Crystal & Space group & Case & Functional & Result & experimental value \\
\hline
GaN & P6$_{3}$mc & temperature: 300 & Boltzmann equation in PET-MAD, on a structure that the potential relaxed and DFT didn't & mean lattice thermal conductivity at 300 K by the Boltzmann equation in a learned potential 168.56 W/(m K); lattice thermal conductivity in its best direction at 300 K by the Boltzmann equation in a learned potential 179.60 W/(m K); lattice thermal conductivity in its worst direction at 300 K by the Boltzmann equation in a learned potential 146.50 W/(m K); ratio of the best direction's lattice thermal conductivity to the worst's at 300 K by the Boltzmann equation in a learned potential 1.23; mean lattice thermal conductivity with one isotope of each element at 300 K by the Boltzmann equation in a learned potential 230.92 W/(m K); mean width of the phonons, as a share of their frequency, at 300 K by the Boltzmann equation in a learned potential 0.16 % & GaN (wurtzite, P63mc): thermal conductivity = 2.2 W/(cm K) (300 K) \\
TiNb2SbTe6 & Fmm2 & temperature: 600, bands: hse06, doping: 21 & Boltzmann transport at a constant relaxation time (r2SCAN's bands fitted to HSE06's, with spin-orbit coupling) & Seebeck coefficient with 10²¹ holes per cm³ at 600 K from the bands alone 140 μV/K; conductivity mass with 10²¹ holes per cm³ at 600 K 4.73 mₑ; complexity factor with 10²¹ holes per cm³ at 600 K 0.5; peak power factor with holes at 600 K for 10 fs 13.1 μW/(cm K²); peak power factor with holes at 600 K for 10 fs along the best axis 16.4 μW/(cm K²); ratio of the best axis's peak power factor with holes at 600 K to the worst axis's at that doping 1.6 & - \\
Ti2InB2 & P-6m2 & - & anisotropic Eliashberg theory in r2SCAN & superconducting temperature by anisotropic Eliashberg theory in r2SCAN 0.0 K & - \\
BaPd5Sb4 & C2/m & (11-1) surface & DFT-r2SCAN & surface energy 0.59 J/m² & - \\
NbVO$_{4}$ & C2/m & - & r2SCAN+U & density 4.49 g/cm³; energy above competing phases -39 meV/atom & - \\
CuAuAl$_{2}$Te$_{4}$ & I$\bar{4}$2m & - & DFT-r2SCAN & electronic permittivity by r2SCAN 9.37 & - \\
Zr3Nb2Ir3 & P63/mcm & - & DFT-r2SCAN & shear modulus 70 GPa; Young's modulus 187 GPa & - \\
Mg5Al6O14 & P-1 & - & DFT-r2SCAN & density 3.59 g/cm³; energy above competing phases 35 meV/atom; cohesive energy 5.97 eV/atom & - \\
CaMg$_{4}$PdCd & Cmcm & - & DFT-r2SCAN & bulk modulus 47 GPa & - \\
Li$_{2}$BeNb$_{4}$O$_{8}$ & R$\bar{3}$m & (0001)-oriented surface & DFT-r2SCAN & ionization energy 3.97 eV & - \\
CaPt2AuB & P4mm & - & DFT-r2SCAN & formation energy -0.70 eV per atom & - \\
Mg$_{2}$HfN$_{2}$ & R$\bar{3}$m & spin-orbit: if heavy & the Boltzmann equation for a metal (r2SCAN, scaled by Ziman's formula, with PBEsol's spin-orbit correction) & phonon-limited resistivity at 77 K by Ziman's formula in r2SCAN, with any correction for spin-orbit coupling 1.20 μΩ cm & - \\
B$_{3}$AsSe$_{2}$ & P$\bar{3}$m1 & - & DFT-HSE06 & calculated band gap 0.92 eV & - \\
Al2 Ga1 In1 Sb4 (101) surface & I-4, No. 82 & - & r2SCAN+rVV10 & surface energy 0.82 J/m² & - \\
Ta$_{2}$Nb$_{4}$PtAl & Pmmm & - & r2SCAN, harmonic & lowest optical phonon at Γ (negative if imaginary) by r2SCAN 50 cm⁻¹; highest phonon at Γ without the LO shift by r2SCAN 307 cm⁻¹; lowest phonon among the waves that double the cell (negative if imaginary) by r2SCAN -63 cm⁻¹; most imaginary phonon (negative, or 0 if there is none) by r2SCAN -63 cm⁻¹; top of the phonon spectrum by r2SCAN 310 cm⁻¹ & - \\
Zr$_{2}$TiGeO$_{8}$ & I$\bar{4}$2m & - & DFT-r2SCAN & density 5.73 g/cm³; energy above competing phases 93 meV/atom; cohesive energy 6.63 eV/atom & - \\